First-principles data

The (010) surface of NaSc2AgO4 (C2/m) (4.8 Å film) was studied in GGA-PBEsol, where its average distance from each atom to its closest neighbor equals 2.079 Å, its film thickness t from the outermost nuclear positions equals 3.327 Å and its shortest nearest-neighbor distance equals 1.962 Å. Within PBE+D3(BJ), a 2D form of 1T-HfS$_2$ (P$\bar{3}$m1, no. 164) (2 layers) is found to have an average distance from each atom to its closest neighbor of 2.539 Å, a thickness t measured between outermost atomic centres of 8.698 Å and an average interlayer spacing of 5.789 Å. Within GGA-PBEsol, the (100) facet of Ag1 Au1 Cu2 Sn2 (I4mm, no. 107) (8.2 Å film) is found to have an average distance from each atom to its closest neighbor of 2.622 Å, a film thickness t from the outermost nuclear positions of 6.388 Å and a shortest nearest-neighbor distance of 2.588 Å. Within GGA-PBE, the (11$\bar{2}$0) facet of Ge1 Rh1 (P6$_3$mc, no. 186) (5.6 Å film) is found to have an average distance from each atom to its closest neighbor of 2.455 Å, a film thickness t from the outermost nuclear positions of 2.916 Å and a shortest nearest-neighbor distance of 2.416 Å. Within GGA-PBE, a (0001)-oriented slab of Mn1 Nb2 (about 11 Å thick ({111} on the underlying cubic axes), with Ti for the outermost Nb) is found to have an average distance from each atom to its closest neighbor of 2.635 Å, a thickness t measured between outermost atomic centres of 10.12 Å and a nearest-neighbour distance from a substitution site to the rest of the slab of 2.717 Å. The (0001) surface of HgSn3 (P63/mmc) (5.5 Å film) was studied in GGA-PBEsol, where its average distance from each atom to its closest neighbor equals 3.212 Å, its film thickness t from the outermost nuclear positions equals 2.728 Å and its shortest nearest-neighbor distance equals 3.195 Å. The (010) facet of Al2 As1 Ga2 P3 (Cm, no. 8) (9.8 Å film) was studied in r2SCAN meta-GGA, where its average distance from each atom to its closest neighbor equals 2.351 Å, its film thickness t from the outermost nuclear positions equals 8.401 Å and its shortest nearest-neighbor distance equals 2.308 Å. The (100) facet of As2 Ta1 (C2/m, no. 12) (8.1 Å film) was studied in GGA-PBEsol, where its average distance from each atom to its closest neighbor equals 2.606 Å, its film thickness t from the outermost nuclear positions equals 6.602 Å and its shortest nearest-neighbor distance equals 2.551 Å.